Crystal & Symmetry & System & Method & Remark & Result \\
\hline
rutile TiO$_2$ & P4$_2$/mnm & Ni incorporated on the Ti sublattice ($\mathrm{Ni_{Ti}}$), charge 0, atom: Ti with 6 O at 1.93 to 2.00 Å, 3.5 Å from the defect & r2SCAN ΔSCF & such values missed their lab check, which had only other elements; metastable, as the same atoms form a lower defect; the ground state's spin is unsure & Ti 2p XPS chemical shift relative to the defect-free host -0.04 eV; Ti 2p BE shift due to initial-state effects, relative to the perfect lattice -0.03 eV; final-state contribution to the Ti 2p core-level shift relative to the perfect crystal -0.01 eV \\
HfO$_2$ (monoclinic, (010) orientation) between TiN(001) electrode layers & - & Ti atom (bonded to 1 O at 2.04 Å, 1 C at 2.07 Å and 4 N at 2.08 to 2.26 Å; bonded to the added C; in the electrode's outer plane) at C on N's site (in the electrode's outer plane) in a stack & LAK ΔSCF on r2SCAN geometries & atoms' shifts narrowly missed their lab check; one small model of the interface; the stack has a lower, rebuilt form & defect-induced shift in the Ti 2p binding energy of the same atom -0.07 eV \\